{"formula": "Sn3GeSe8", "sg": "P2/m", "xc": "PBE+D3", "formation energy per atom [eV atom⁻¹]": -0.26}
{"formula": "Au3In4Sn2", "sg": "P-3m1, trigonal", "case": "P-3m1 site ordering, fraction of unlike pairs = 67%", "xc": "PET-OMat-S (machine-learned potential)", "formation energy per atom [eV atom⁻¹]": -0.22}